Computed values

MS2 gives CsInBr$_3$ (P$\bar{1}$, No. 2) a calculated minimum vertical band gap of 3.100 eV.

HISS+SOC predicts that a (11$\bar{2}$0)-oriented surface of Ga$_3$Al$_2$P$_3$Sb$_2$ (R3m, No. 160) (8.1 Å film) has a calculated minimum vertical band gap of 2.067 eV.

LDA predicts that a (1 0 0)-oriented surface of Zn$_2$SiO$_4$ (I$\bar{4}$2m, No. 121) (7.1 Å film) has a calculated minimum vertical band gap of 2.679 eV. Experimentally, bulk Zn2SiO4 (willemite, R-3) has a band gap of 5.4 eV.

OFR2 predicts that a (1 1 0)-oriented surface of Ta$_2$SnO$_6$ (C2/m, No. 12) (14.1 Å film) (remark: doubtful: the cells may differ in a second way, such as a distortion that only some of them made, so their differences needn't come from the stated change) has a calculated minimum vertical band gap of 2.707 eV.